Simulation summary

Formula	Case	Theory	Remark	Result
α-cristobalite SiO₂(101) surface with 4.9 single silanol groups/nm²	reaction O-Al(iBu)2* → O-AlH(iBu)* + Me2C=CH2 (β-hydride elimination; following O-H* + Al(iBu)3 → O-Al(iBu)2* + isobutane; the grafted Al is bonded to one O and one OH of the surface), lateral cell size 1.63 nm²	transition-state theory on HSE06-D3(BJ)//r²SCAN+rVV10 with a ωB97M-V cluster correction	not checked against measurements; a higher saddle may lie on the way; the products lie above the transition state	log10 of the first-order rate constant for barrier crossing in 1/s at 100 °C -10.9; log10 of the first-order rate constant for barrier crossing in 1/s at 200 °C -5.7; log10 of the first-order rate constant for barrier crossing in 1/s at 300 °C -2.3; log10 of the first-order rate constant for barrier crossing in 1/s at 400 °C 0.1
β-Si₃N₄(0001) (NH₂: 6.0/nm², NH: 6.0/nm²)	reaction N-Zr(NEtMe)3* + NH3 + NH3 → N-Zr(NH2)(NEtMe)2* + HNEtMe + NH3 (co-reactant's ligand exchange; following N-H* + Zr(NEtMe)4 → N-Zr(NEtMe)3* + HNEtMe; the grafted Zr is bonded to one NH and one NH2 of the surface), lateral cell size 1.50 nm²	transition-state theory on rev-vdW-DF2//r²SCAN+rVV10	r2SCAN+rVV10 missed its lab check on barriers; a higher saddle may lie on the way	log10 surface reaction rate constant (s⁻¹, from the adsorbed state, 100 °C) -2.7; log10 surface reaction rate constant (s⁻¹, from the adsorbed state, 200 °C) 0.3; log10 surface reaction rate constant (s⁻¹, from the adsorbed state, 300 °C) 2.2; log10 surface reaction rate constant (s⁻¹, from the adsorbed state, 400 °C) 3.6
amorphous HfO₂ with a surface OH density of 6.7 nm⁻²	reaction O-AlCl2* + H2O → O-AlCl(OH)* + HCl (co-reactant's ligand exchange; following O-H* + AlCl3 → O-AlCl2* + HCl; the grafted Al is bonded to one O and one OH of the surface), lateral cell size 1.19 nm²	transition-state theory on rev-vdW-DF2//r²SCAN+rVV10	r2SCAN+rVV10 missed its lab check on barriers; a lower path may exist; one patch of a glass that a learned potential made; the barrier may be largely the molecule's release from another site; the products lie above the transition state	log10 surface reaction rate constant (s⁻¹, from the adsorbed state, 300 °C) 4.1; log10 surface reaction rate constant (s⁻¹, from the adsorbed state, 400 °C) 5.5
wurtzite ZnO(101̄0), hydroxylated with 3.0 nm⁻² terminal OH, 3.0 nm⁻² bridging OH and 3.0 nm⁻² H₂O	reaction O-H* + GaMe3 → O-GaMe2* + CH4 (first ligand exchange), lateral cell area of 1.34 nm²	transition-state theory on HSE06-D3(BJ)//r²SCAN+rVV10	r2SCAN+rVV10 missed its lab check on barriers	log10 k_ads→TS (k in s⁻¹) at 300 °C 7.1; log10 k_ads→TS (k in s⁻¹) at 400 °C 8.0
bare Rh(111)	reaction Cl* + AlMe2* → AlMe2Cl (ligand's removal by a reducing agent's fragment; following AlMe2Cl → AlMe2* + Cl*; the grafted Al is bonded to three Rh of the surface), 0.99 nm² cell	transition-state theory on rev-vdW-DF2//r²SCAN+rVV10	not checked against measurements; its electronic state is in doubt; r2SCAN+rVV10's magnetism here may be an artefact; the products lie above the transition state	log k (base 10, s⁻¹), 100 °C 8.9; log k (base 10, s⁻¹), 200 °C 9.6; log k (base 10, s⁻¹), 300 °C 10.1; log k (base 10, s⁻¹), 400 °C 10.5
clean (111) surface of Pt	reaction F* + H* → HF (ligand's removal by adsorbed hydrogen; following HF → F* + H*), lateral cell area of 1.07 nm²	transition-state theory on r²SCAN+rVV10	not checked against measurements; its electronic state is in doubt	log k (base 10, s⁻¹), 100 °C 7.9; log k (base 10, s⁻¹), 200 °C 8.9; log k (base 10, s⁻¹), 300 °C 9.5; log k (base 10, s⁻¹), 400 °C 10.0
Si(110) with a monolayer of H (one on each outermost Si atom)	etch step (*Si)(*SiH)2SiH + H2O(g) + NH3(g) → (*Si)(*SiH)2Si(OH) + H2(g) + NH3(g) (H2O replacing H, with NH3 as the proton's relay), 1.25 nm² slab model	transition-state theory on HSE06-D3(BJ)//r²SCAN+rVV10	r2SCAN+rVV10 missed its lab check on barriers	log10 of the elementary-step rate constant in s⁻¹ from the adsorbed state at T = 25 °C -7.1; log10 of the elementary-step rate constant in s⁻¹ from the adsorbed state at T = 250 °C 0.1; log10 of the elementary-step rate constant in s⁻¹ from the adsorbed state at T = 600 °C 3.8
otherwise clean InAs(110) surface	reaction CH3* → CH2* + H* (decomposition of an adsorbed fragment; the group's H moves to a surface As atom that is bonded to its site, and its C atom bonds to a surface In atom that is two bonds from its site) at two bonded surface atoms (In-CH3 and As-H), lateral cell area of 1.57 nm²	transition-state theory on RPBE//r²SCAN+rVV10	r2SCAN+rVV10 missed its lab check on barriers	log k (base 10, s⁻¹), 400 °C -10.4; log k (base 10, s⁻¹), 550 °C -6.2; log k (base 10, s⁻¹), 700 °C -3.2
GaAs(110) clean surface	reaction Mg(C5H5)2(g) → MgC5H5* + C5H5* (dissociative adsorption; MgC5H5 goes to the Ga atom and C5H5 to the As atom) at two top atoms that face each other across a trough (bare Ga and bare As), lateral cell area of 1.35 nm²	transition-state theory on rev-vdW-DF2//r²SCAN+rVV10	r2SCAN+rVV10 missed its lab check on barriers; a lower path may exist	log10 of the rate constant in s⁻¹ from an intermediate at 400 °C -2.0; log10 of the rate constant in s⁻¹ from an intermediate at 550 °C 0.8; log10 of the rate constant in s⁻¹ from an intermediate at 700 °C 2.8
H/GaN(0001), with the reaction site excluded from the H coverage	reaction B(C2H5)3(g) + NH2* → NH(B(C2H5)2)* + C2H6(g) (exchange with a surface group; the two bonds swap partners) at a surface Ga atom, fractional H surface coverage 0.75, Ga-H at a neighbouring site, slab supercell with 1.05 nm² surface area per side	transition-state theory on HSE06-D3(BJ)//r²SCAN+rVV10	not checked against measurements; the surface rearranged as it relaxed	log10 of the rate constant in s⁻¹ from an intermediate at 700 °C 5.6; log10 of the rate constant in s⁻¹ from an intermediate at 900 °C 7.1; log10 of the rate constant in s⁻¹ from an intermediate at 1100 °C 8.1
adsorbate-free Ge(100) reconstructed p(2×2) with buckled dimers	reaction SiCl3* → SiCl2* + Cl* (further dissociation; following Si2Cl6 → SiCl3* + SiCl3*; the grafted Si is bonded to one Ge of the surface; SiCl3 = trichlorosilyl), lateral cell area of 1.28 nm²	transition-state theory on r²SCAN+rVV10	not checked against measurements; the saddle may be that of another motion	log k (base 10, s⁻¹), 100 °C -1.8; log k (base 10, s⁻¹), 200 °C 1.5; log k (base 10, s⁻¹), 300 °C 3.5; log k (base 10, s⁻¹), 400 °C 5.0
Nb(110) with 0.8 F per nm² on its terrace	etch step *NbF3 + *F → NbF4(g) (the Nb is an adatom, and takes F from the terrace), 1.23 nm² cell	transition-state theory on r²SCAN+rVV10	not checked against measurements; a higher saddle may lie on the way; the products lie above the transition state	base-10 logarithm of the rate constant over the barrier, in s⁻¹, at 25 °C 6.3; base-10 logarithm of the rate constant over the barrier, in s⁻¹, at 250 °C 9.2; base-10 logarithm of the rate constant over the barrier, in s⁻¹, at 600 °C 10.8
otherwise clean InN(112̄0) surface	reaction CH3* → CH2* + H* (decomposition of an adsorbed fragment; the group's H moves to a surface N atom that is three or more bonds from its site, and its C atom bonds to a surface In atom that is two bonds from its site) at two bonded surface atoms (In-CH3 and N-H), lateral cell area of 1.40 nm²	transition-state theory on RPBE//r²SCAN+rVV10	r2SCAN+rVV10 missed its lab check on barriers	log k (base 10, s⁻¹), 400 °C 3.4; log k (base 10, s⁻¹), 550 °C 5.1; log k (base 10, s⁻¹), 700 °C 6.3
otherwise clean Si0.5Ge0.5(001)-2×1, strained to the lattice of Si (−2.0%)	reaction NH* → N* + H* (decomposition of an adsorbed fragment; the group's H moves to a surface Ge atom that is bonded to its site) bridging neighbouring atoms of two dimers in one row (Si and Si), 2.36 nm² cell	transition-state theory on HSE06-D3(BJ)//r²SCAN+rVV10	r2SCAN+rVV10 missed its lab check on barriers; one random arrangement of the alloy; the surface rearranged as it relaxed	log k (base 10, s⁻¹), 400 °C -2.7; log k (base 10, s⁻¹), 600 °C 0.9; log k (base 10, s⁻¹), 800 °C 3.2; log k (base 10, s⁻¹), 1000 °C 4.8
amorphous InGaZnO₄ with a surface OH density of 6.9 nm⁻²	reaction OH* + EtOH → OEt* + H2O (surface group's replacement), lateral cell size 1.16 nm²	transition-state theory on rev-vdW-DF2//r²SCAN+rVV10	not checked against measurements; one patch of a glass that a learned potential made; the barrier may be largely the molecule's release from another site; the products lie above the transition state	log10 surface reaction rate constant (s⁻¹, from the adsorbed state, 300 °C) 8.2; log10 surface reaction rate constant (s⁻¹, from the adsorbed state, 400 °C) 8.9
clean (0001) facet of α-phase Al₂O₃	reaction SiCl3* → SiCl2* + Cl* (further dissociation; following Si2Cl6 → SiCl3* + SiCl3*; the grafted Si is bonded to one O of the surface; SiCl3 = trichlorosilyl), lateral cell area of 1.37 nm²	transition-state theory on ωB97M-V//r²SCAN+rVV10	not checked against measurements	decadic logarithm of the kinetic constant in 1/s from the starting configuration of the reaction path at 100 °C 11.5; decadic logarithm of the kinetic constant in 1/s from the starting configuration of the reaction path at 200 °C 11.8; decadic logarithm of the kinetic constant in 1/s from the starting configuration of the reaction path at 300 °C 12.0; decadic logarithm of the kinetic constant in 1/s from the starting configuration of the reaction path at 400 °C 12.1